With r2SCAN+U, we obtain for SrCo2SbF8 (P-1) a Sr-4d N(E_F) per eV per Sr atom of 0.018, a Co-3d N(E_F) per eV per Co atom of 3.01, a Sb-5s N(E_F) per eV per Sb atom of 0.003, a Sb-5p N(E_F) per eV per Sb atom of 0.12 and a F-2p N(E_F) per eV per F atom of 0.023.
Calculations on Y5Bi4S (I4/m) with r2SCAN+rVV10 yield a volume per atom of 29.1 Å³ per atom.
Calculations on Ce6N5 (C2/m) with r2SCAN meta-GGA yield an E_form of -1.51 eV/atom.
Calculations on K3Eu(AsO4)2 (P21/m) with r2SCAN meta-GGA yield a local magnetic moment on Eu of 5.96 Bohr magnetons.
Calculations on AgRuCl4 (P-1) with HSE06 hybrid DFT yield a calculated min. direct gap of 1.64 eV.
With r2SCAN+SOC, we obtain for Mn4NiZnN2 (P-6m2) a magnetocrystalline anisotropy K of 0.36 MJ/m³ and an E_MAE of 0.051 meV per magnetic atom.
Calculations on La14ScIn (P4/mmm) with r2SCAN meta-GGA yield a mean Bader atomic volume of lanthanum of 35.1 Å^3, a mean Bader atomic volume of scandium of 27.3 Å^3 and a mean Bader atomic volume of indium of 41.3 Å^3.
With r2SCAN meta-GGA, we obtain for CmPd3 (Pm-3m) a largest sphere-integrated spin magnetisation of 6.76 Bohr magnetons.